Q: What does HSE06 ΔSCF on r2SCAN+rVV10 geometries give for a C atom (in C3H10N, which has no bond to the surface; bonded to 3 H and N) of reacted HNEtMe (turned into C3H10N (with H from the slab, with no bond to the surface)) on amorphous SiO2 with 4.1 OH per nm² (coverage 0.69 per nm²) (remark: not checked against measurements; one small patch, and a learned potential made the glass; the surface is metastable, as it has a lower form; other products may be lower)?
A: The core-level C 1s binding-energy shift (relative to C bonded to 3 H and N in gaseous HNEtMe) is 1.11 eV.

Q: What does r2SCAN give for a Zn atom (bonded to 4 O; 4.00 Å from the defect) at an O vacancy holding two H (charge +2; as one H on metal and a hydroxyl; the missing O was bonded to 2 In, 1 Ga and 1 Zn; nearest metals In at 2.0 Å, Zn at 2.1 Å, Ga at 2.3 Å, In at 2.8 Å and Zn at 3.2 Å) in amorphous InGaZnO4 (remark: such values missed their lab check; a learned potential made the glass; the sign means little, as η is near 1)?
A: The quadrupole coupling C_Q of ⁶⁷Zn is -17.9 MHz and the field-gradient asymmetry η is 0.96.

Q: What does CCSD(T)//ωB97X-D3(BJ) give for dissociative electron capture by gaseous PtI3 to give PtI2 + I⁻ (remark: not checked against measurements)?
A: The thermochemical threshold energy at 0 K is -1.65 eV.

Task: estimate the rev-vdW-DF2 result for Ti(CH3CH(CH3)O)2 adsorbed on N/Ti-terminated TiN(100).
Answer: net Bader charge on the adsorbate -0.10 e, work function change on adsorption (one adsorbate per 1.07 nm²) -0.45 eV and highest harmonic wavenumber of the adsorbate 3013 cm-1

Task: estimate the DLPNO-CCSD(T)/CBS//B3LYP-D4 plus ωB97M-V/SMD solvation result for Si-O bond breaking by F⁻(aq) in SiO2 modeled as a Si(OH)3-OSiH3 cluster (microsolvated by 3 extra waters, 1 mol/L etchant, associative route) (remark: this method missed its lab check).
Answer: Gibbs energy barrier at 25 °C (largest rise from the reactants or any minimum reached first) 59.6 kJ/mol and log10 of the Eyring rate per bond in s⁻¹ (25 °C, 1 mol/L of etchant) 2.3

Task: estimate the HSE06 result for interstitial H next to interstitial H in monoclinic HfO2 [P21/c] (net spin 1 μB at charge +1 and 0 μB at charge 0, in a metastable form at charge +1) (remark: one charge is never the lowest (negative U)).
Answer: transition level above valence band (+1/0) 1.53 eV and transition level below conduction band (+1/0) 4.19 eV

Q: What does a collision-limit estimate on CCSD(T)//PBE0-D3(BJ) give for the gas-phase reaction Cr(PF3)4 → Cr(PF3)3 + PF3 (remark: not checked against measurements; a ground state's spin is unsure)?
A: The log10 of an upper bound on the high-pressure rate constant in s⁻¹ (200 °C) is 2.7, the log10 of an upper bound on the high-pressure rate constant in s⁻¹ (300 °C) is 6.0 and the log10 of an upper bound on the high-pressure rate constant in s⁻¹ (400 °C) is 8.3.

Task: estimate the harmonic transition-state theory on rev-vdW-DF2 result for NH* dissociation to H* and N* on the Rh(211) surface (remark: this method missed its lab check on barriers).
Answer: log10 of the forward rate constant in s⁻¹ (200 °C) 3.4, log10 of the forward rate constant in s⁻¹ (300 °C) 5.1, log10 of the forward rate constant in s⁻¹ (400 °C) 6.4 and log10 of the backward rate constant in s⁻¹ (300 °C, per site at unit coverages) 2.9

Q: What does r2SCAN with HSE06 band edges give for interstitial N in α-Al2O3 [R-3c] (remark: a lower state may be missing; a further charge may be stable)?
A: The highest stable charge is 3 e.

Q: What does PBEsol give for the point defect Si_As in ZB InAs (defect charge of -1) (remark: the host's gap nearly or wholly closes in this functional)?
A: The stretching force constant between Si and In (the 4 nearest In) is 6.5 eV/Å².

Q: What does PBE0-D3(BJ)//ωB97X-D3(BJ) give for the gas-phase electron-impact dissociative ionization LaOBr + e⁻ → Br⁺ + LaO + 2e⁻ (remark: not checked against measurements)?
A: The thermochemical threshold energy at 0 K is 16.05 eV.

Q: What does ωB97M-V/SMD//B3LYP-D4 give for the first transition state in the aqueous cleavage of the Si-Si bond of SiH2(OH)-Si(GeH3)3 (a cluster model of SiGe) by OH⁻ (3 further explicit waters, etchant at 1 mol/L, associative path; at this point: Si-O forms)?
A: The Si-Si Wiberg bond order (bond to the leaving group) is 0.93, the intrinsic atomic orbital charge on the central Si is 0.91 e, the intrinsic atomic orbital charge on the leaving Si is -0.08 e and the Si-O Wiberg bond order (forming bond) is 0.13.